crystal	symmetry	case	method	cell volume per atom [Å3/atom]
CdHgSSe	Pmm2, no. 25	(001) biaxial strain, ε = +1.2%	Stillinger-Weber (force field)	27